Calculated properties

cadmium sulfide (space group P63mc) (wurtzite structure, in shear on (0001) along [2-1-10], other stresses relaxed) was studied in DFT (r2SCAN), where its distance between the Cd-S neighbours that the load stretches most (at 0% shear strain) equals 2.549 Å, its distance between the Cd-S neighbours that the load stretches most (at 1.4% shear strain) equals 2.549 Å, its distance between the Cd-S neighbours that the load stretches most (at 3.5% shear strain) equals 2.550 Å, its distance between the Cd-S neighbours that the load stretches most (at 7% shear strain) equals 2.552 Å, its distance between the Cd-S neighbours that the load stretches most (at 10.5% shear strain) equals 2.555 Å and its distance between the Cd-S neighbours that the load stretches most (at 14% shear strain) equals 2.559 Å.